{"compound": "amorphous oxide of In and Ga in the atomic ratio 1:1", "system": "O atom (bonded to 1 In and 2 Ga; 3.28 Å from the defect) at interstitial H (charge -1; as a hydroxyl; nearest metals Ga at 2.3 Å, Ga at 2.6 Å, In at 2.6 Å, In at 2.9 Å and Ga at 3.1 Å)", "method": "DFT (r2SCAN)", "remark": "not checked against measurements; a learned potential made the glass; metals trap two of the electrons, and in HSE06 such forms are almost never as stable as charge +1; includes a lasting rearrangement of the glass; without the cell's charged background, about 0.2 eV higher per unit of positive charge; with the core hole its sign may differ", "initial-state O 1s binding energy relative to the average for oxygen in the defect-free film [eV]": 0.68, "O 1s binding energy shift without final-state effects, relative to the same atom in the absence of the defect [eV]": 0.02}
{"compound": "(111)-oriented germanium surface", "space_group": "Fd-3m, cubic", "system": "29.5 Å slab, cut between atomic planes 2.46 Å apart, reconstructed in a cell of 4.02 × 6.96 Å, on one of the slab's two faces, for the Ge atom 0.81 Å below the outermost atom", "method": "DFT (r2SCAN)", "partial charge from Bader analysis [e]": 0.00, "nearest-neighbour Ge-Ge distance [Å]": 2.438}
{"compound": "non-crystalline InGaZnO4", "system": "O atom (bonded to 2 In, 1 Ga and 1 Zn; to 2 In and 2 Ga without the defect; 2.80 Å from the defect) at an O vacancy with one H 2.3 Å away (charge -1; as H on metal; the missing O was bonded to 1 In and 2 Ga; the metals nearest to the vacant site are Ga at 1.5 Å, Zn at 1.6 Å, Zn at 2.3 Å, Ga at 2.5 Å and Ga at 3.0 Å)", "method": "LAK on r2SCAN geometries", "remark": "such values missed their lab check; a learned potential made the glass; metals trap two of the electrons, and in HSE06 such forms are almost never as stable as charge +1", "C_Q (e²qQ/h) of ¹⁷O [MHz]": 3.63}
{"compound": "gas-phase ligand exchange Ti(N(CH3)2)4 + Al(CH3)2Cl → Ti(N(CH3)2)3Cl + Al(N(CH3)2)(CH3)2", "method": "r2SCAN-D4//ωB97X-D3(BJ)", "remark": "not checked against measurements; the saddle lies below the separated products; a lower saddle may exist", "enthalpy of activation at 298 K (singlet pathway, from separated reactants) [kJ/mol]": -78.2}
{"compound": "COOH on Ir(211) with 1.6 hfac nm⁻² preadsorbed", "system": "1.82 nm² cell, hfac: hexafluoroacetylacetonate", "method": "rev-vdW-DF2", "remark": "this method missed its lab check on clean surfaces", "energy of formation from H2O(g), CH4(g) and H2(g) [eV]": 0.46}
{"compound": "hafnon (hafnium orthosilicate)", "system": "v_{O}-La_{Hf} complex, charge +2, spin 1/2, about C1 symmetry, nucleus: Si with 4 O at 1.60 to 1.65 Å, 1.65 Å from the atom with the most spin", "method": "hybrid DFT (HSE06)", "remark": "the defect's images may have set the spin's place", "atomic spin population (Voronoi partitioning) [electrons]": -0.009, "s-projected spin magnetization within the atom's PAW sphere [electrons]": -0.003, "PAW-sphere p spin population of the atom [electrons]": -0.007}
{"compound": "monoclinic HfO2", "space_group": "P21/c", "system": "La on Hf's site next to a vacancy of O, charge -1, on the O site with 3 Hf at 2.04 to 2.14 Å, atom: Hf with 6 O at 2.08 to 2.34 Å, 2.0 Å from the defect", "method": "DFT (r2SCAN)", "remark": "the vacancy's electrons may be shared out unevenly", "net Bader charge on Hf in the ground state [e]": 2.05, "Δq_Bader(Hf) relative to the pristine bulk [e]": -0.60}
{"compound": "an O vacancy near the interface of HfSiO4 on Si(001)", "system": "0.4 Å into the amorphous HfSiO4 from interface 1, the upper (001) face of Si against HfSiO4, total charge 0, reaction: the O vacancy + H2 → 2 H on its cations", "method": "HISS + transition-state theory with a kT/h prefactor", "remark": "one path at one site in one model; not checked against measurements", "lg(kf/s⁻¹), ZPE-corrected, at 125 °C": 1.7, "lg(kf/s⁻¹), ZPE-corrected, at 400 °C": 6.5, "log10 k_−1 (k_−1 in s⁻¹, reverse step, ZPE-corrected) at 125 °C": -1.6, "log10 k_−1 (k_−1 in s⁻¹, reverse step, ZPE-corrected) at 400 °C": 4.5}